Simulation summary

Compound; System; Functional; Remark; ΔE_sub (static, no vibrations) [kJ mol⁻¹]; Subl. enthalpy (298 K, ΔE_static − 2RT approximation) [kJ mol⁻¹]; D4 term of the sublimation energy excluding zero-point and thermal effects [kJ mol⁻¹]
crystalline Hf(C5H5)3; P63/m phase, molecular solid, 2 formula units in each primitive cell; r2SCAN-D4//rev-vdW-DF2; the same calculation in rev-vdW-DF2 missed its lab check on differences between like compounds; 108.8; 103.9; 62.5